Simulation summary

| Formula | Case | Theory | Remark | Result |
|---|---|---|---|---|
| F⁻ attack on a Zr(OH)3-OZr(OH)3 cluster representing ZrO2 with Zr–O bond rupture in aqueous medium | extra explicit waters: 6, etchant: 1 M, path: new group binds to the metal first | LC-ωPBE-D3(BJ)/SMD//B3LYP-D4 | this method missed its lab check; the change with temperature is unreliable; the metal has fewer neighbors than in many solids, so may react far more easily than its film; the metal may hold too few waters; ωB97M-V's barriers on metals are below measured ones; forms with a further bridge, which can be much lower, were left out | log10 of the reaction rate per bond in 1/s from the Eyring equation at 80 °C with 1 M etchant 4.6 |
| low-k OSG Si-C hydrolysis (aqueous, ethylenediamine-assisted, cluster model Si(OSiH3)(OH)2-CH3) | associative pathway, 3 additional explicit waters, etchant concentration 1 mol/L | LC-ωPBE-D3(BJ)/SMD//B3LYP-D4 | this method missed its lab check; the change with temperature is unreliable | log10 of the reaction rate per bond in 1/s from the Eyring equation at 80 °C with 1 M etchant -11.6 |
| the aqueous cleavage of the Si-O bond of Si(OH)3-OSi(CH3)3 (a cluster model of a silylated oxide or low-k film) by OH⁻ | 3 further explicit waters, etchant at 1 mol/L, associative path | ωB97M-V/C-PCM//B3LYP-D4 | this method missed its lab check; the change with temperature is unreliable | log10 of the reaction rate per bond in 1/s from the Eyring equation at 80 °C with 1 M etchant 5.1 |
| the aqueous oxidation of the Si-Si bond of SiH(OH)-SiH2 in the ring SiH(OH)(SiH2)3 (a cluster model of amorphous silicon) by HO2⁻ | 3 further explicit waters, etchant at 1 mol/L, multistep oxidation | DLPNO-CCSD(T)/CBS//B3LYP-D4 plus ωB97M-V/SMD solvation | this method missed its lab check; the change with temperature is unreliable | log10 of the reaction rate per bond in 1/s from the Eyring equation at 80 °C with 1 M etchant 8.5 |
| the aqueous cleavage of the In-N bond of In(OH)2(H2O)-NHIn(OH)2(H2O) (a cluster model of InN) by H2O2 (keeping its O-O bond) | 3 further explicit waters, etchant at 1 mol/L, a path on which the metal first binds the new group | LC-ωPBE-D3(BJ)/SMD//B3LYP-D4 | this method missed its lab check; the change with temperature is unreliable; the metal has fewer neighbors than in many solids, so may react far more easily than its film; the metal may hold too few waters; ωB97M-V's barriers on metals are below measured ones; forms with a further bridge, which can be much lower, were left out | log10 of the reaction rate per bond in 1/s from the Eyring equation at 80 °C with 1 M etchant 3.4 |
| the aqueous cleavage of the Sn-O bond of Sn(OH)3-OSn(OH)3 (a cluster model of SnO2) by water (helped by NH3) | 3 further explicit waters, etchant at 1 mol/L, hydrolysis | r2SCAN-D4/SMD//B3LYP-D4 | this method missed its lab check; the change with temperature is unreliable; the metal has fewer neighbors than in many solids, so may react far more easily than its film; the metal may hold too few waters; ωB97M-V's barriers on metals are below measured ones; forms with a further bridge, which can be much lower, were left out | log10 of the reaction rate per bond in 1/s from the Eyring equation at 80 °C with 1 M etchant 5.7 |
| aqueous oxidation of the Si-Si bond of Si(NH2)3-SiH3 (a cluster model of silicon-rich nitride) by peracetic acid | 3 extra explicit H2O, [etchant] = 1 M, multistep oxidation pathway | r2SCAN-D4/SMD//B3LYP-D4 | this method missed its lab check; the change with temperature is unreliable | log10 of the reaction rate per bond in 1/s from the Eyring equation at 80 °C with 1 M etchant 6.6 |
| aqueous cleavage of the Si-H bond of SiH2(NH2)-H (a cluster model of hydrogen-rich nitride or polysilazane) by water | in neat water with 3 additional explicit waters, associative route | r2SCAN-D4/SMD//B3LYP-D4 | this method missed its lab check; the change with temperature is unreliable; probably overstates the barrier, as another protonated group would leave first | base-10 logarithm of the per-bond Eyring rate (s⁻¹) in neat water at 80 °C 1.0; base-10 logarithm of the per-bond Eyring rate (s⁻¹) in neat water at 160 °C 2.9 |
| Si(NH2)3-NH2 + H2O reaction in aqueous solution (Si–N cleavage, silicon nitride cluster model) | 1 further explicit water, in pure water, associative path | ωB97M-V/C-PCM//B3LYP-D4 | this method missed its lab check; the change with temperature is unreliable; ωB97M-V's Si-N barriers are far below those from measured etch rates | base-10 logarithm of the per-bond Eyring rate (s⁻¹) in neat water at 80 °C -2.4; base-10 logarithm of the per-bond Eyring rate (s⁻¹) in neat water at 160 °C -1.0 |
| Zn-Se bond breaking by HCl(aq) in ZnSe modeled as a Zn(OH)(H2O)2-SeH cluster | 3 extra explicit H2O, [preassociated etchant] = 1 M, via initial coordination of the entering group to the metal | r2SCAN-D4/SMD//B3LYP-D4 | this method missed its lab check; the change with temperature is unreliable; the metal has fewer neighbors than in many solids, so may react far more easily than its film; the metal may hold too few waters; ωB97M-V's barriers on metals are below measured ones | log10 of the Eyring rate constant per bond (s⁻¹) at 80 °C and 1 M preassociated etchant 4.5 |
| aqueous oxidation of the Ge-H bond of GeH(SiH3)2-H (a SiGe cluster model) by H2O2 with HCl | 1 mol dm⁻³ preassociated etchant, 3 further water molecules treated explicitly, oxidation in one elementary step | LC-ωPBE-D3(BJ)/SMD//B3LYP-D4 | this method missed its lab check; the change with temperature is unreliable; B3LYP-D4 and ωB97M-V disagree, so the saddle may be misplaced; ωB97M-V's barriers for Ge and SiGe are far above those from measured etch rates | log10 of the Eyring rate constant per bond (s⁻¹) at 80 °C and 1 M preassociated etchant -10.6 |
| the aqueous cleavage of the Si-Si bond of Si(SiH3)(OH)2-SiH3 (a cluster model of silicon) by HF | no further explicit waters, etchant at 1 mol/L, direct path with no adduct | r2SCAN-D4/SMD//B3LYP-D4 | this method missed its lab check; the change with temperature is unreliable | log10 of the reaction rate per bond in 1/s from the Eyring equation at 80 °C with 1 M etchant -7.7 |